{"compound": "zinc-blende gallium phosphide", "system": "O–vacancy defect pair (O_P–Va_P)", "method": "DFT (r2SCAN)", "remark": "the host may rearrange around O_P–v_P(0); O_P–v_P can rearrange into a lower defect", "metastable E(+1/0) - E_VBM [eV]": 0.43}
{"compound": "Be2O10P3Rb", "space_group": "C2/c, no. 15", "system": "Ga dopant on a Be site", "method": "r²SCAN with HSE06 band edges", "no-phonon line energy for hole trapping by the defect in charge state -1 [eV]": 4.73, "reorganization energy for hole capture by the q = -1 defect [eV]": 1.73, "average vibrational quantum for hole capture by a center of charge -1 [meV]": 63, "classical barrier ΔE_b for non-radiative hole capture in the -1 charge state [eV]": 1.30, "peak photon energy emitted if hole capture by the -1 charge state is radiative [eV]": 3.00, "PL FWHM (300 K, hole capture, initial charge -1) [eV]": 0.85}